Computed values

CuNiMnO4 (Imma) by Boltzmann equation in the hybrid HSE06 (remark: without scattering by spins, k-mesh untested) -> ratio of κL along the most conductive direction to that along the least conductive at 300 K (Boltzmann transport, HSE06) 2.36, HSE06 Boltzmann-transport lattice thermal conductivity κl along the poorest-conducting direction at 300 K 3.52 W/m·K, direction-averaged lattice thermal conductivity κ_lat at 300 K from the HSE06 phonon BTE 5.55 W/m·K, directionally averaged HSE06 κL at 300 K with 20 nm grains 2.97 W/m·K
NaCrSe2 (R-3m) by r²SCAN -> rigidity modulus 35 GPa, Young's modulus 85 GPa
AuCu3-type YPd3(221) slab by r²SCAN -> surface energy γ 1.64 J/m2
Mg2CdZnO4 (I-42m) by HSE06 -> calculated smallest direct gap 2.99 eV, calculated E_gap with SO coupling 2.99 eV
Y8As4S3 (C2/m) by r²SCAN -> ξ0 (clean limit, r2SCAN) 2840 nm, clean-limit London penetration depth (r2SCAN) 75 nm, electron–phonon coupling constant times mean square phonon energy in r2SCAN 151 meV², α²F-weighted log-average phonon energy from r2SCAN 17.7 meV
BaSrLuBiO6 (P2_1) by HSE06 -> formation energy -2.45 eV/atom
Sr2Ga6O11 (Pnnm) by r²SCAN -> static dielectric constant κ 13.1
CuGaTeS (Cc), temperature: 300, mass of: Te, mass: 32.1 by Boltzmann equation in r²SCAN, with Te's mass set to 32.1 -> r2SCAN Boltzmann-transport lattice thermal conductivity κ_lat at 300 K, averaged over x, y and z, with the mass of one element artificially changed 8.81 W/m·K, r2SCAN Boltzmann-transport lattice thermal conductivity κl along the best-conducting direction at 300 K after mass substitution on one element 9.60 W/m·K, smallest principal component of the lattice thermal conductivity tensor at 300 K from the Boltzmann transport equation with r²SCAN and a modified mass for one element 8.07 W/m·K, r2SCAN-BTE phonon thermal conductivity anisotropy factor (highest/lowest direction) at 300 K after changing the atomic mass of one element 1.19, direction-averaged κL at 300 K without isotope scattering (r2SCAN phonon BTE, modified atomic mass for one element) 8.87 W/m·K, average frequency-normalised phonon broadening at 300 K from Boltzmann transport in r2SCAN with a modified mass for one element 2.06 %
Y5S6 (C2/m) by r²SCAN+rVV10 -> minimum plasma frequency over polarization directions 3.99 eV, intermediate-to-maximum principal plasma frequency ratio 0.88, flat-surface absorptance averaged over the solar spectrum 47 %, visible light transmittance of a film 10 nm thick 89 %, plasmonic FOM (−Re ε/Im ε) at 633 nm 1.23, reflectance at 633 nm 53 %
Ti2NbZn (I4/mmm) by r²SCAN+rVV10 -> V/N 16.2 Å3/atom
HfCuAu (I4mm) by Meep, on r²SCAN -> wire-grid ER (193 nm) 20.2 dB, TM transmittance of the wire grid at 193 nm 28 %
MgZr4N5 (I4/m) by r²SCAN -> formation energy -1.83 eV/atom
Zr3SnC (Cmcm) by r²SCAN -> theoretical density 7.05 g/cm3, energy relative to the most stable decomposition products -20 meV atom⁻¹, E_coh 6.36 eV/atom, DOS at the Fermi level 0.48 per eV per atom
Mg2CdSe3 (Cc) by r²SCAN+rVV10 -> a-axis lattice thermal conductivity at 300 K (r2SCAN, phonon BTE) 5.64 W/m·K, lattice contribution to the thermal conductivity along b at 300 K (Boltzmann transport, r2SCAN meta-GGA) 4.95 W/m·K, κph ∥ c (300 K, BTE, r2SCAN) 5.48 W/m·K, phonon mean free path at 50% cumulative lattice thermal conductivity at 300 K (BTE, r2SCAN) 122.0 nm, mean κ_lat at 300 K with no phonon–isotope scattering (r2SCAN phonon BTE) 5.43 W/m·K, Γ_4ph/Γ_total of heat-carrying phonons (r2SCAN+vdW, 300 K) 16.1 %
ilmenite-type ZnMnO3 by HSE06 -> phonon mean free path at 50% cumulative lattice thermal conductivity at 300 K (BTE, HSE06) 45.1 nm, τ_4ph⁻¹/τ_tot⁻¹ for heat-carrying phonons at T = 300 K (HSE06, Boltzmann equation) 13.9 %
TiRhSi (Pnma) by phonons alone in r²SCAN, at 300 K -> r2SCAN electron mean free path at 300 K 1.4 nm
Cd2TeS (P3m1) by HSE06 -> calculated smallest direct gap 0.89 eV
GeSb4Se7 (P-3m1) by vdW-DF-cx -> V/N 25.7 Å3/atom
Mg2RhGe (P6_3/mmc) by r²SCAN+rVV10, from the Fermi surface -> mean free-carrier plasma frequency ωpl 5.16 eV
CdGaSbTe (Pmn2_1), temperature: 300 by Boltzmann equation in r²SCAN+rVV10 -> r2SCAN BTE lattice thermal conductivity at 300 K, averaged over x, y and z 5.43 W/m·K, lattice thermal conductivity along the least conductive direction at 300 K (BTE, r2SCAN) 4.31 W/m·K, max-to-min anisotropy ratio of the phonon thermal conductivity at 300 K from r²SCAN BTE calculations 1.58, mean relative phonon linewidth at 300 K (BTE, r2SCAN) 1.29 %, off-diagonal share of the lattice thermal conductivity at 300 K from r2SCAN Boltzmann transport 1.10 %
Sc3PtCu2 (P-3m1) by a learned potential, harmonic, on a structure that the potential relaxed and DFT didn't -> lowest Γ-point optical phonon frequency from a machine-learned potential (negative if imaginary) 59 1/cm, highest Γ-point phonon frequency without LO-TO splitting (machine-learning potential) 259 1/cm, phonon ω_min over cell-doubling q (ML potential, < 0 if imaginary) 33 1/cm, frequency of the most unstable phonon mode with a machine-learned interatomic potential (negative, or 0 if all modes are stable) 0 1/cm, phonon ω_max (MLIP) 278 1/cm, mean phonon frequency ⟨ω⟩ (MLIP) 151 1/cm
Mg3Cu4Al2 (C2/m) by r²SCAN -> formation energy -0.23 eV/atom
Ba2HgO2I2 (C2/m) by HSEsol -> high-frequency relative permittivity 4.08, lowest optical phonon frequency at Γ 54 1/cm, top of the phonon spectrum at Γ with the LO–TO correction applied 629 1/cm
olivine magnesium manganese silicate by r²SCAN+U with independent particles and r²SCAN+U's gap -> reciprocal dispersive power 44.7, variation of the optical absorption onset with polarisation 0.60 eV, electronic contribution to the relative permittivity at the independent-particle level 3.03, abs. coeff. (589 nm) 0.00 per μm, maximum theoretical power conversion efficiency (PCE) of a solar absorber layer 50 nm thick 0.0 %
MgZrO3 (R-3) by r²SCAN -> theoretical density 4.68 g/cm3, energy relative to the most stable decomposition products 70 meV atom⁻¹, E_coh 6.55 eV/atom
V3O6(AsO4) (P-4m2) by r²SCAN+U -> theoretical density 3.60 g/cm3, energy relative to the most stable decomposition products 21 meV atom⁻¹
Ag3SnTe3(010) slab (P2_1/c) by r²SCAN+rVV10 -> surface energy γ 0.27 J/m2
CePt3B (P4mm) by r²SCAN -> theoretical density 14.89 g/cm3, energy relative to the most stable decomposition products -68 meV atom⁻¹, E_coh 6.41 eV/atom, DOS at the Fermi level 0.48 per eV per atom
Sm3Rh3Al (Cmcm) by r²SCAN -> ξ0 (clean limit, r2SCAN) 2083 nm, clean-limit London penetration depth (r2SCAN) 84 nm, electron–phonon coupling constant times mean square phonon energy in r2SCAN 62 meV², electron-phonon-coupling-weighted log-average phonon energy 9.7 meV
ThTc2Si2 (I4/mmm) by r²SCAN -> V/N 17.8 Å3/atom
MoOF3 (P21/c) by r²SCAN -> rigidity modulus 14 GPa, Young's modulus 32 GPa
zinc blende manganese(II) sulfide by time-dependent r²SCAN -> main EELS peak energy (TDDFT) 18.9 eV